Computed values

ScAgZrS4 in Imma, neutral S vacancy (next to 1 Ag, 1 Sc and 2 Zr), 28-atom cell, from the pure elements / r2SCAN / defect formation energy 3.57 eV
Cd2SnZn2Te5 in Cm, neutral Te vacancy (next to 3 Cd and 1 Zn), 30-atom cell, from the pure elements / PBEsol+D3 (remark: doubtful: it includes the strain energy of another functional's geometry) / defect formation energy 2.88 eV
ScPdP in Pnma, point defect Pd(P)[0], 24-atom cell, from the pure elements / PET-MAD-S 1.6+D3(BJ) (machine-learned potential) / defect formation energy 2.35 eV
ZrTeSe4 in C2/m, neutral Te vacancy, 36-atom cell, from the pure elements / LDA (remark: doubtful: it includes the strain energy of another functional's geometry) / defect formation energy 1.40 eV
HfWTi2O8 in C2/m, point defect Li(i)[0], 36-atom cell, from the pure elements / PBEsol (remark: doubtful: it relaxed to a cell whose proportions differ from the given one's by over 8%) / defect formation energy -0.65 eV
TiFeNiAl in F-43m, point defect Fe(Ti)[0], 32-atom cell, from the pure elements / r2SCAN / defect formation energy 0.99 eV
NaH in Fm-3m, neutral Na vacancy, 54-atom cell, H-rich / LDA (remark: doubtful: it includes the strain energy of another functional's geometry) / defect formation energy 2.60 eV
Y2AgGe2 in P4/mbm, point defect Ge(Ag)[0], 30-atom cell, from the pure elements / HSE06 (remark: doubtful: it includes the strain energy of another functional's geometry) / defect formation energy 0.06 eV
FeNi9Zn2 in P4/mmm, point defect Va(Ni)[0] (site 1 of 4), 48-atom cell, from the pure elements / r2SCAN / defect formation energy 1.84 eV
Ba2Sr3Ca4 in C2/m, point defect Va(Ca)[0] (next to 2 Ba, 4 Ca and 6 Sr), 36-atom cell, from the pure elements / r2SCAN / defect formation energy 1.00 eV
Ga3AlP2Sb2 in C2, point defect Va(Al)[0], 32-atom cell, from the pure elements / HSE06 (remark: doubtful: it includes the strain energy of another functional's geometry) / defect formation energy 3.77 eV
Pb7S4Se3 in Cm, point defect Va(Pb)[0] (site 6 of 7), 42-atom cell, from the pure elements / r²SCAN+rVV10 (remark: doubtful: it includes the strain energy of another functional's geometry) / defect formation energy 2.60 eV
Ta4VN5 in P-6m2, neutral B interstitial, 40-atom cell, from the pure elements / r²SCAN+D3(BJ) / defect formation energy 4.30 eV
RuPb3O6 in Cmc21, neutral H interstitial, 40-atom cell, from the pure elements / rVV10 / defect formation energy -0.46 eV
YAlGe2O7 in C2, point defect O(i)[0], 33-atom cell, from the pure elements / HSE06 / defect formation energy 1.40 eV
LaY2AlC in P4/mmm, point defect Va(La)[0], 40-atom cell, from the pure elements / r²SCAN+SOC / defect formation energy 3.60 eV